DFT results

Calculations on a Ga atom (bonded to 5 O; 3.61 Å from the defect) at interstitial H (charge -1; as a hydroxyl; nearest metals Zn at 2.4 Å, Zn at 2.5 Å, Zn at 2.6 Å, In at 3.3 Å and Ga at 3.4 Å) in low-density non-crystalline InGaZnO<sub>4</sub> (mass density 5.53 g/cm³) with r2SCAN (remark: not checked against measurements; a learned potential made the glass; it may ionize in a larger cell; metals trap two of the electrons, and in HSE06 such forms are almost never as stable as charge +1; includes a lasting rearrangement of the glass; without the cell's charged background, about 0.2 eV higher per unit of positive charge; with the core hole its sign may differ) yield an initial-state Ga 1s binding-energy shift (relative to its element's mean in the defect-free film) of -0.22 eV and an initial-state Ga 1s binding-energy shift (relative to the same atom without the defect) of -0.67 eV.

With r2SCAN, we obtain for a Ga atom (bonded to 4 O; 3.66 Å from the defect) at an O vacancy (charge +2; the missing O was bonded to 3 In; nearest metals In at 2.2 Å, In at 2.9 Å, In at 3.0 Å, Zn at 3.1 Å and Ga at 3.6 Å) in amorphous oxide with a metal composition of In:Ga:Zn = 2:1:2 (remark: not checked against measurements; a learned potential made the glass; without the cell's charged background, about 0.2 eV higher per unit of positive charge; with the core hole its sign may differ) an initial-state Ga 1s binding-energy shift (relative to its element's mean in the defect-free film) of 0.03 eV and an initial-state Ga 1s binding-energy shift (relative to the same atom without the defect) of 0.14 eV.

With r2SCAN, we obtain for a Ga atom (bonded to 4 O; 3.59 Å from the defect) at an O vacancy (charge 0; the missing O was bonded to 3 In; nearest metals In at 1.7 Å, In at 1.8 Å, In at 2.2 Å, In at 3.2 Å and Ga at 3.6 Å) in amorphous oxide with a metal composition of In:Ga:Zn = 3:1:1 (remark: not checked against measurements; a learned potential made the glass; with the core hole its sign may differ) an initial-state Ga 1s binding-energy shift (relative to its element's mean in the defect-free film) of 0.14 eV and an initial-state Ga 1s binding-energy shift (relative to the same atom without the defect) of 0.02 eV.

Calculations on a Ga atom (with a share of the trapped electrons; neighbours O at 1.86, 1.87 and 1.87 Å; nearest metal Ga at 2.58 Å; 1.6 Å from the defect) at an O vacancy (charge 0; the missing O was bonded to 2 Ga and 1 Zn; nearest metals Ga at 1.5 Å, Ga at 1.6 Å, Zn at 2.1 Å, Zn at 3.4 Å and Ga at 3.5 Å) in amorphous In-Ga-Zn oxide (In:Ga:Zn = 1:2:1) with r2SCAN (remark: not checked against measurements; a learned potential made the glass; with the core hole its sign may differ) yield an initial-state Ga 1s binding-energy shift (relative to its element's mean in the defect-free film) of 0.01 eV and an initial-state Ga 1s binding-energy shift (relative to the same atom without the defect) of 0.41 eV.

Calculations on a Ga atom (bonded to 4 O; 3.85 Å from the defect) at an O vacancy holding one H (charge +1; as H on metal; the missing O was bonded to 1 In and 2 Ga; nearest metals Ga at 1.8 Å, In at 2.1 Å, Ga at 2.8 Å, Ga at 3.2 Å and Ga at 3.2 Å) in amorphous oxide with a metal composition of In:Ga:Zn = 1:3:2 with r2SCAN (remark: not checked against measurements; a learned potential made the glass; without the cell's charged background, about 0.2 eV higher per unit of positive charge; with the core hole its sign may differ) yield an initial-state Ga 1s binding-energy shift (relative to its element's mean in the defect-free film) of 0.32 eV and an initial-state Ga 1s binding-energy shift (relative to the same atom without the defect) of 0.05 eV.

With r2SCAN, we obtain for a Ga atom (bonded to 4 O; 3.03 Å from the defect) at an O vacancy holding one H (charge +1; as H on metal; the missing O was bonded to 3 Ga; nearest metals Ga at 1.8 Å, Ga at 2.0 Å, Ga at 2.3 Å, Ga at 3.1 Å and Ga at 3.2 Å) in Ga<sub>2</sub>O<sub>3</sub> with an amorphous structure (remark: not checked against measurements; a learned potential made the glass; without the cell's charged background, about 0.2 eV higher per unit of positive charge; with the core hole its sign may differ) an initial-state Ga 1s binding-energy shift (relative to its element's mean in the defect-free film) of 0.22 eV and an initial-state Ga 1s binding-energy shift (relative to the same atom without the defect) of -0.05 eV.

Calculations on a Ga atom (bonded to 5 O; 3.71 Å from the defect) at interstitial H (charge +1; as a hydroxyl; nearest metals Ga at 2.3 Å, Ga at 2.5 Å, Ga at 2.6 Å, In at 2.7 Å and In at 3.5 Å) in amorphous In-Ga-Zn oxide (In:Ga:Zn = 2:2:1) with r2SCAN (remark: not checked against measurements; a learned potential made the glass; includes a lasting rearrangement of the glass; without the cell's charged background, about 0.2 eV higher per unit of positive charge; with the core hole its sign may differ) yield an initial-state Ga 1s binding-energy shift (relative to its element's mean in the defect-free film) of -0.07 eV and an initial-state Ga 1s binding-energy shift (relative to the same atom without the defect) of -0.06 eV.

With r2SCAN, we obtain for a Ga atom (bonded to 5 O; 2.42 Å from the defect) at interstitial H (charge +1; as a hydroxyl; nearest metals Ga at 2.4 Å, Ga at 2.6 Å, In at 2.6 Å, Ga at 2.8 Å and Ga at 2.9 Å) in amorphous oxide with a metal composition of In:Ga:Zn = 1:4:1 (remark: not checked against measurements; a learned potential made the glass; includes a lasting rearrangement of the glass; without the cell's charged background, about 0.2 eV higher per unit of positive charge; with the core hole its sign may differ) an initial-state Ga 1s binding-energy shift (relative to its element's mean in the defect-free film) of 0.13 eV and an initial-state Ga 1s binding-energy shift (relative to the same atom without the defect) of -0.08 eV.

With r2SCAN, we obtain for a Ga atom (bonded to 4 O; 2.77 Å from the defect) at an O vacancy holding one H (charge -1; as H on metal; the missing O was bonded to 3 In and 1 Ga; nearest metals In at 1.7 Å, Ga at 2.2 Å, In at 2.2 Å, Ga at 2.5 Å and Ga at 3.5 Å) in amorphous In-Ga oxide (In:Ga = 2:1) (remark: not checked against measurements; a learned potential made the glass; metals trap two of the electrons, and in HSE06 such forms are almost never as stable as charge +1; without the cell's charged background, about 0.2 eV higher per unit of positive charge; with the core hole its sign may differ) an initial-state Ga 1s binding-energy shift (relative to its element's mean in the defect-free film) of 0.03 eV and an initial-state Ga 1s binding-energy shift (relative to the same atom without the defect) of -0.05 eV.

Calculations on a Ga atom (bonded to 4 O; 3.70 Å from the defect) at an O vacancy holding two H (charge +2; as one H on metal and a hydroxyl; the missing O was bonded to 1 In and 2 Ga; nearest metals Ga at 1.8 Å, In at 2.1 Å, Ga at 2.2 Å, In at 3.3 Å and Ga at 3.6 Å) in amorphous In-Ga oxide (In:Ga = 1:2) with r2SCAN (remark: not checked against measurements; a learned potential made the glass; the structure isn't a minimum in HSE06; without the cell's charged background, about 0.2 eV higher per unit of positive charge; with the core hole its sign may differ) yield an initial-state Ga 1s binding-energy shift (relative to its element's mean in the defect-free film) of 0.35 eV and an initial-state Ga 1s binding-energy shift (relative to the same atom without the defect) of 0.09 eV.

With r2SCAN, we obtain for a Ga atom (bonded to 4 O; 3.67 Å from the defect) at an O vacancy (charge +2; the missing O was bonded to 2 In and 1 Ga; nearest metals In at 2.1 Å, Ga at 2.5 Å, In at 2.6 Å, In at 3.2 Å and In at 3.3 Å) in a-In-Ga-O (cation ratio In:Ga = 1:1) (remark: not checked against measurements; a learned potential made the glass; includes a lasting rearrangement of the glass; without the cell's charged background, about 0.2 eV higher per unit of positive charge; with the core hole its sign may differ) an initial-state Ga 1s binding-energy shift (relative to its element's mean in the defect-free film) of 0.21 eV and an initial-state Ga 1s binding-energy shift (relative to the same atom without the defect) of 0.00 eV.

Calculations on a Ga atom (bonded to 4 O; 3.58 Å from the defect) at an O vacancy holding two H (charge +2; as one H on metal and a hydroxyl; the missing O was bonded to 3 In; nearest metals In at 2.1 Å, In at 2.5 Å, Zn at 2.8 Å, In at 2.9 Å and Zn at 3.4 Å) in amorphous oxide with a metal composition of In:Ga:Zn = 4:2:3 with r2SCAN (remark: not checked against measurements; a learned potential made the glass; without the cell's charged background, about 0.2 eV higher per unit of positive charge; with the core hole its sign may differ) yield an initial-state Ga 1s binding-energy shift (relative to its element's mean in the defect-free film) of 0.15 eV and an initial-state Ga 1s binding-energy shift (relative to the same atom without the defect) of 0.04 eV.